r2SCAN ΔSCF run on a-InGaZnO4, O atom (neighbours Ga at 1.83 Å (which has 4 O), Zn at 2.02 Å (5 O), In at 2.06 Å (5 O)), sample 5, generated by quenching, no defect introduced (remark: not checked against measurements; a learned potential made the glass) finished: O 1s chemical shift in binding energy, referenced to the average of all O sites in the defect-free film = -0.46 eV